DFT results

With DD-PBE0 on HSE06 geometries, we obtain for copper at an interstitial site (Cuᵢ) in sapphire (Al₂O₃) (charge 0, spin 1/2, about C1 symmetry, nucleus: O with 4 Al at 1.84 to 2.10 Å and 1 Cu at 2.35 Å, 2.1 Å from the atom with the most spin) (remark: this charge is never the stable one) a ¹⁷O A_iso of -171 MHz, an A_dip(¹⁷O) (A∥ = A_iso + 2A_dip) of -14.3 MHz and a site spin magnetisation (Voronoi-cell integration) of 0.101 electrons.
Calculations on the first transition state in the aqueous cleavage of the Si-C bond of Si(OH)F2-CH2SiH3 (a cluster model of SiC or SiCO) by HF (3 further explicit waters, etchant at 1 mol/L, associative path; at this point: Si-F forms and 2 H transfers) with B3LYP-D4/C-PCM yield a Si–C distance to the leaving group of 1.846 Å, a magnitude of the imaginary vibrational frequency of 244 cm^-1, an incipient Si–F bond length of 2.196 Å and an angle between the incoming and leaving groups at the reaction center of 84 °.
With ωB97X-D3(BJ), we obtain for the silyl-transfer reaction Co(CH₂CHCH₂)(CO)₃ + SiH₄ → Co(SiH₃)(CO)₃ + CH₃CHCH₂ in the gas phase a length of the reacting Co–C bond in the first reactant of 1.99 Å, a Mayer bond index for the Co-C bond that reacts in the first reactant of 1.93, a q(Co) (Hirshfeld, reactant 1) of -0.02 e, a r(H-Si) for the reacting bond of reactant 2 of 1.48 Å and a Mayer bond order in reactant 2 of the H–Si bond involved in the reaction of 0.96.
With r2SCAN+rVV10, we obtain for polar orthorhombic Hf₀.₅Zr₀.₅O₂ (space group 29) with cation-site Ga at 6.25% and compensating O vacancies on 1.56% of the O sublattice ((111) film, +2% biaxial strain, Hf₁₅Zr₁₅Ga₂O₆₃ SQS cell, single domain, axis 1 = long axis, axis 3 ∥ P (fluorite reference)) (remark: not checked against measurements; functionals disagree widely) a piezoelectric modulus d33,f of a laterally clamped film along the surface normal of -0.47 pm/V.
Calculations on the reaction O-H* + InCp → O-In* + CpH (InCp = (cyclopentadienyl)indium) at a full inhibitor layer of (dimethylamino)trimethylsilane (bound by SiMe3(NMe2) + H* → SiC3H9* + C2H7N; 2.8 per nm²) on a-SiO₂ slab with 4.1 surface OH per nm² (10 Pa gas pressure, 1.45 nm² cell) with transition-state theory on ωB97M-V//r2SCAN+rVV10 (remark: not checked against measurements; one patch of a glass that a learned potential made; the slab has a lower form; with estimated vibrations) yield a log10(net TOF / s⁻¹) at 150 °C, without competing reactions of -11.8, a log10(net TOF / s⁻¹) at 250 °C, without competing reactions of -9.4 and a log10(net TOF / s⁻¹) at 350 °C, without competing reactions of -7.7.
Calculations on symmetric [12̄10] tilt GB on the (303̄5) plane in hcp Ru with RPBE (remark: not checked against measurements) yield an interfacial work of separation of 4.29 J m⁻².
Calculations on the reaction Al* + F* + CH4(g) → Al(CH3)* + HF(g) at the added Al atom (originally bonded to 5 F) on α-AlF₃ (011̄2) surface with one additional AlF₃ unit on it (in-plane supercell area: 1.92 nm2) with HSE06-D3(BJ)//r2SCAN+rVV10 (remark: not checked against measurements) yield a reaction energy of ligand uptake of 1.71 eV.
Calculations on a shorted capacitor of tetragonal (P4mm) BaTiO3 (001) between LaO-ended LaNiO3(001) electrodes (17 cation planes thick, ending in TiO2, cubic perovskite LaNiO3 strained to fit the film, abrupt single-domain model) with RPBE on r2SCAN+rVV10 geometries (remark: not checked against measurements; carriers spilled into the film in r2SCAN+rVV10, so barriers and fields reflect a pinned band edge, not the interface) yield an out-of-plane electric field in the film (negative when opposite to the polarization) of -2.5 MV/cm.
Calculations on B-doped layered hexagonal Al₀.₆₇Sc₀.₃₃N (16.7% of cation sites, layers held flat) (stress-free, Al₂₄Sc₁₆B₈N₄₈ SQS supercell, one configuration) with DFT (r2SCAN) (remark: not checked against measurements) yield an energy above the wurtzite phase of 190.4 meV per formula unit.
Calculations on an arsenic-on-indium antisite defect (As_In) in CuAu-I ordered In₀.₅Ga₀.₅As in P4̄m2 (ordered phase of the alloy, minimum-energy defect configuration at each q) with hybrid DFT (HSE06) (remark: not checked against measurements) yield a (2+/+) defect level above the top of the valence band of 0.39 eV, a pressure coefficient of the (+2/+1) charge transition level with respect to the valence band edge of 6 meV/GPa and a ∂(E_CBM − ε(+2/+1))/∂P of 98 meV/GPa.
With rev-vdW-DF2//r2SCAN+rVV10, we obtain for the reaction Ga* + 3 F* + HCl(g) → GaF2Cl(g) + HF(g) at the added Ga atom (originally bonded to 6 F) on GaF₃(011̄2) plus one GaF₃ unit (in-plane supercell area: 2.01 nm2) (remark: r2SCAN+rVV10 missed its lab check on which materials etch) a net reaction energy per atom removed of 1.75 eV.
With HSE06+D3(BJ)//r2SCAN+rVV10, we obtain for a 2-atom Al cluster on bare β-Si3N4(0001) (lowest form found, unreacted with the surface) (remark: the same calculation in r2SCAN+rVV10 missed its lab check; the program warned about an electronic state; the surface is metastable, as it has a lower form) an island binding energy per atom with respect to well-separated adatoms (> 0 if bound) of -0.66 eV and a ΔE for detaching one adatom to infinite separation on the surface of -1.33 eV.
With HSE06-D3(BJ)//r2SCAN+rVV10, we obtain for the reaction PH2(tBu) → PH2* + tBu* (opening one of the surface's Si-Si bonds; PH2(tBu) = (tert-butyl)phosphine) on H-capped silicon (100)-(2×1) surface, one H on each atom of the dimers (1.18 nm² periodic slab model) (remark: r2SCAN+rVV10 missed its lab check on barriers) an activation energy from the adsorbed state of 2.13 eV and a transition-state level, with the zero of energy at the separated reactants of 1.68 eV.
Calculations on the gas-phase dissociative ionization e⁻ + GeH2(NMe2) → GeH2 + NMe2⁺ + 2 e⁻ with CCSD(T)//ωB97X-D3(BJ) (remark: not checked against measurements; a ground state's spin is unsure; the ion is taken intact, though it has a lower isomer) yield a thermochemical threshold Eth(0 K) of 11.07 eV.
With RPBE on rescaled r2SCAN geometries, we obtain for migration of the chlorine interstitial in RuAl in Pm3̄m (remark: not checked against measurements; the small cell strains the saddle, raising its energy) a 3D migration energy barrier Em without zero-point correction of 1.21 eV and a migration energy Em for three-dimensional diffusion including r2SCAN ZPE of 1.19 eV.
Calculations on the decomposition of *CH₂C(C)CHCHC to *CHCHC and *CH₂CC over ScSi(010) terminated by both Sc and Si (lattice constants c < a < b) with optB88-vdW//rev-vdW-DF2 (remark: the same calculation in rev-vdW-DF2 missed its lab check) yield an intrinsic activation energy of the surface step, from the adsorbed reactant of 1.33 eV.